Computed values

r2SCAN+rVV10 run on wurtzite GaN with Si on 18.8% of the cation sites and compensating vacancies on 6.25% of the cation sites, stress-free, one quasi-random Ga36Si9N48 cell, lowest unconstrained path found for polarization reversal in 48 formula units (remark: not checked against measurements) finished: ferroelectric switching barrier = 91.9 meV per formula unit
TASK on r2SCAN geometries run on ZnO (P63mc) with Sr on 2.78% of the Zn sites (1.2×10²¹ cm⁻³), periodic array of neutral dopants, at the undoped r2SCAN lattice, no spin-orbit coupling (remark: the same calculation in HSE06 missed its lab check) finished: theoretical bandgap shift upon doping, measured between the host-like band edges = 0.075 eV
rev-vdW-DF2 run on stack of two identically oriented BN monolayers gliding from the Ab Bc to the Ab Ca arrangement, +2% in-plane biaxial strain, sites labeled bottom to top, uppercase for anions and lowercase for cations (remark: not checked against measurements) finished: fixed lattice constant (a = (1 + ε)a_monolayer at the applied strain ε) = 2.559 Å, change in the electrostatic potential jump, upper minus lower vacuum = -295.0 mV, switchable vertical polarization in 2D (half the absolute difference in areal dipole density between the two states) = 1.306 pC/m, single-layer 2D elastic constant C11 = 254.3 N/m, single-layer 2D elastic constant C12 = 42.2 N/m
PBE0-D3(BJ)//ωB97X-D3(BJ) run on dissociative ionization channel e⁻ + GeH2(PH3)(g) → GeH2⁺(g, loosely bound fragments) + PH3(g) + 2 e⁻ (remark: not checked against measurements) finished: reaction threshold energy from thermochemistry at 0 K = 9.79 eV